DFT results

Compound, Case, Method, S–F distance (center to ligand) [angstrom], Angle between two S–F bonds [degrees]
gaseous SF2, name: sulfur difluoride, ωB97X-D3(BJ), 1.594, 98